First-principles data

We ran HSE06 + spin-orbit coupling on In0.6875Al0.0625Ga0.25Sb/In0.9375Ga0.0625Sb on In0.9375Al0.0625Sb(001) (remark: a layer has next to no gap) and found that its conduction band offset (second layer relative to the first layer) is -0.0141 eV, its valence band offset (first layer relative to the second layer) is 0.0518 eV, its calculated bandgap of the first layer is 0.0208 eV and its calculated bandgap of the second layer is 0.0584 eV. We ran HSE06 + spin-orbit coupling on the In0.25Ga0.75As0.1875Sb0.8125/gallium antimonide heterojunction, strained to GaSb (001) and found that its conduction band offset (second layer relative to the first layer) is 0.293 eV, its valence band offset (first layer relative to the second layer) is -0.0391 eV, its calculated bandgap of the first layer is 0.335 eV and its calculated bandgap of the second layer is 0.589 eV. We ran HSE06 + spin-orbit coupling on the ZnxCd1−xSe (x = 0.3125)/HgxCd1−xSe (x = 0.5) heterojunction, strained to Zn0.25Cd0.75Se (001) and found that its conduction band offset (second layer relative to the first layer) is -0.751 eV, its valence band offset (first layer relative to the second layer) is -0.326 eV, its calculated bandgap of the first layer is 1.56 eV and its calculated bandgap of the second layer is 0.478 eV. We ran HSE06 + spin-orbit coupling on the InxGa1−xAs (x = 0.4375)/In0.6875Al0.125Ga0.1875As heterojunction, strained to InP (001) and found that its conduction band offset (second layer relative to the first layer) is 0.0415 eV, its valence band offset (first layer relative to the second layer) is 0.0390 eV, its calculated bandgap of the first layer is 0.627 eV and its calculated bandgap of the second layer is 0.708 eV. When GaAs0.25P0.75/AlAs0.5P0.5 on GaAs0.25P0.75(001) is calculated with HSE06 + spin-orbit coupling, the conduction band offset (second layer relative to the first layer) is -0.554 eV, the valence band offset (first layer relative to the second layer) is 0.410 eV, the calculated bandgap of the first layer is 2.09 eV and the calculated bandgap of the second layer is 1.94 eV. We ran HSE06 + spin-orbit coupling on the InxGa1−xAs (x = 0.25)/Al0.75Ga0.25As0.75Sb0.25 heterojunction, strained to GaAs (001) and found that its conduction band offset (second layer relative to the first layer) is 0.418 eV, its valence band offset (first layer relative to the second layer) is 0.0679 eV, its calculated bandgap of the first layer is 0.950 eV and its calculated bandgap of the second layer is 1.44 eV. When ZnS0.0625Se0.9375/Ge on Ge(110) is calculated with HSE06 + spin-orbit coupling (remark: this method failed a lab check: barrier for electrons), the conduction band offset (second layer relative to the first layer) is -0.0350 eV. We ran a dielectric-dependent hybrid + spin-orbit coupling on the β-(AlxGa1−x)2O3 (x = 0.375)/β-Al1.25In0.5Ga0.25O3 heterojunction, strained to β-Ga2O3 (001) and found that its conduction band offset (second layer relative to the first layer) is -0.150 eV, its calculated bandgap of the first layer is 5.71 eV and its calculated bandgap of the second layer is 5.60 eV. We ran HSE06 + spin-orbit coupling on the InxGa1−xAs (x = 0.6875)/AlAs1−xSbx (x = 0.75) heterojunction, strained to InAs (110) and found that its conduction band offset (second layer relative to the first layer) is 1.37 eV, its valence band offset (first layer relative to the second layer) is -0.0290 eV, its calculated bandgap of the first layer is 0.137 eV and its calculated bandgap of the second layer is 1.47 eV. When the In0.4375Al0.1875Ga0.375As/In0.4375Ga0.5625As0.1875P0.8125 heterojunction, strained to In0.375Al0.625As (001) is calculated with HSE06 + spin-orbit coupling, the conduction band offset (second layer relative to the first layer) is 0.219 eV, the valence band offset (first layer relative to the second layer) is 0.153 eV, the calculated bandgap of the first layer is 1.00 eV and the calculated bandgap of the second layer is 1.38 eV. When In0.25Ga0.75As/In0.3125Al0.1875Ga0.5As on In0.375Al0.625As(001) is calculated with HSE06 + spin-orbit coupling, the conduction band offset (second layer relative to the first layer) is 0.206 eV, the valence band offset (first layer relative to the second layer) is 0.139 eV, the calculated bandgap of the first layer is 0.750 eV and the calculated bandgap of the second layer is 1.10 eV. When the In0.3125Al0.375Ga0.3125N/AlxGa1−xN (x = 0.875) heterojunction, strained to Al0.0625Ga0.9375N (0001) is calculated with HSE06 + spin-orbit coupling, the conduction band offset (second layer relative to the first layer) is 1.56 eV, the calculated bandgap of the first layer is 2.67 eV and the calculated bandgap of the second layer is 4.83 eV. We ran HSE06 + spin-orbit coupling on the ZnxCd1−xSe (x = 0.4375)/Hg0.6875Cd0.1875Mg0.125S0.875Se0.125 heterojunction, strained to Zn0.5Cd0.5Se (001) and found that its conduction band offset (second layer relative to the first layer) is -0.808 eV, its valence band offset (first layer relative to the second layer) is 0.110 eV, its calculated bandgap of the first layer is 1.68 eV and its calculated bandgap of the second layer is 0.985 eV. We ran HSE06 + spin-orbit coupling on Zn0.5625Cd0.4375Se/In0.8125Ga0.1875As0.375P0.625 on InP(110) (remark: this method failed a lab check: barrier for electrons) and found that its conduction band offset (second layer relative to the first layer) is -0.0786 eV. We ran HSE06 + spin-orbit coupling on ZnTe/Zn0.125Mg0.875S0.375Te0.625 on GaSb(001) and found that its conduction band offset (second layer relative to the first layer) is -0.180 eV, its valence band offset (first layer relative to the second layer) is 0.825 eV, its calculated bandgap of the first layer is 1.96 eV and its calculated bandgap of the second layer is 2.60 eV. We ran a dielectric-dependent hybrid + spin-orbit coupling on the potassium tantalate/lead hafnate heterojunction, strained to NdScO3 (001) (remark: this method failed a lab check: barrier for electrons) and found that its conduction band offset (second layer relative to the first layer) is 0.213 eV.